ordered Mg0.5Zn0.5O [I-42d], Mn at the Zn position, 1-in-8 doping, with +0.75% equibiaxial strain parallel to (001) by hybrid DFT (HSE06) (remark: doubtful: it includes the strain energy of another functional's geometry) → substitution energy -0.66 eV
AuRu4Sc5 [P4/mmm], (110) face, film 6.8 angstroms in thickness by DFT-LDA (remark: doubtful: it includes the strain energy of another functional's geometry) → surface energy per unit area 2.28 J/m²
Ni2V4P3 [Amm2], (010) face, film 10.5 angstroms in thickness by DFT (r2SCAN) → surface energy per unit area 2.19 J/m²
CdKFr2F6 [I4/m], O at the F position (site 1 of 2), substitution level 1/18 by DFT (r2SCAN) → unit-cell edge length a 6.645 angstrom, c lattice constant 9.291 angstrom, mean nearest-neighbor distance d_NN of the dopant site 1.925 angstrom, ΔV_atom/V_atom -0.448 %
SrNa2SeS [C2/m] by BEEF-vdW → mean atomic volume 27.0 Å3/atom
Co3GaAl3 [R-3m], Pb substituting for Ga, 1 in 4 by HISS → N(E) within ~0.4 eV of E_F 0.277 states/eV per atom, DOS spin polarization near E_F -4.89 %, total spin moment m_s of the cell 11.19 Bohr magnetons, largest local magnetic moment (spin contribution) 1.090 Bohr magnetons
Y4CNSe2 [P2/m], S substituting for N, 1 in 4 by r²SCAN+SOC → N(E) within ~0.4 eV of E_F 0.269 states/eV per atom
FeAs4 [C2/m], (001) surface, 9.3 Å film by hybrid DFT (HSE06) (remark: doubtful: it includes the strain energy of another functional's geometry) → surface energy per unit area 1.64 J/m²
Zr4Au4AlGa3 [P-43m] by DFT-LDA (remark: doubtful: it includes the strain energy of another functional's geometry) → ΔE_f -0.63 eV per atom
ScSi2TaO8 [I-4], Hf at the Sc position, substitution level 1/4 by DSH (remark: doubtful: the k-mesh, or the interpolation on it, may be too coarse) → calculated largest gap near E_F 5.110 eV
KNCO [R3m], (11-20) face, film 12.5 angstroms in thickness by BLYP → conduction band minimum below the vacuum level 0.97 eV
Al4GaAs2Sb3 [Cm], (010) face, film 8.4 angstroms in thickness by r²SCAN+rVV10 (remark: doubtful: it includes the strain energy of another functional's geometry) → surface energy per unit area 0.78 J/m²